We ran r2SCAN+U on Cu2ZrF8 (space group I222, No. 23) and found that its total magnetic moment per atom is 0.00 μB per atom.
When FrCrN2 (space group Fd-3m, No. 227) is calculated with DFT (r2SCAN), the total magnetic moment per atom is 0.25 μB per atom.